| Compound | Case | Theory | Remark | Arrhenius activation energy of the gaseous product's desorption step, 400 °C [eV] | log10 of the first-order rate constant for desorption of the gaseous product in s⁻¹ at 400 °C |
|---|---|---|---|---|---|
| a-SiO2 (4.1 OH/nm²) | reaction [C4H9O3P]H* + MoO2Cl2 → [C4H9O3P]MoO2Cl* + HCl at a full inhibitor layer of butylphosphonic acid (bound by BuPO3H2 + OH* → PC4H10O3* + H2O; 3.4 per nm²), less one molecule per cell,, A = 1.45 nm², P = 10 Pa | transition-state theory on optB88-vdW//r²SCAN+rVV10 | not checked against measurements; a chelated product may be lower; one patch of a glass that a learned potential made; the slab has a lower form; with estimated vibrations | 0.42 | 11.9 |